1. HfTi2VO6 (space group R3): r2SCAN bulk modulus 195 GPa
2. CoAcC₂ (space group Amm2, no. 38): r2SCAN theoretical band gap 0.0 eV